{"compound": "ordered AgGa0.5Al0.5Te2", "space_group": "I-4", "system": "silicon atom occupying a gallium lattice site (Si_Ga)", "method": "r2SCAN+rVV10 with HSE06 band edges", "remark": "further charges may be stable", "zero-phonon line for hole capture in charge state -1 [eV]": 1.17, "relaxation energy E_rel (hole capture, initial charge -1) [eV]": 0.68, "photoluminescence peak energy for radiative recombination of a valence-band hole with the defect in charge state -1 [eV]": 0.49, "luminescence band width at 300 K for capture of a hole by the defect with charge -1 [eV]": 0.44}